Simulation summary

gaseous GeBr3 by PBE0-D3(BJ) => Ge-L bond length (L bound through Br) 2.311 angstrom, IAO partial charge of the central Ge atom 0.56 e, QTAIM charge on the central Ge 1.22 e